When neutral H at an interstitial site in monocalcium gallate (Fd-3m) (28 atoms per supercell) is calculated with DFT-r2SCAN (remark: doubtful: the cells may differ in a second way, such as a distortion that only some of them made, so their differences needn't come from the stated change), the largest shift of a host atom is 0.971 Å.

We ran DFT-r2SCAN on a neutral Lu interstitial in Lu3AlO6 (R-3) (40 atoms per supercell) and found that its largest shift of a host atom is 1.113 Å.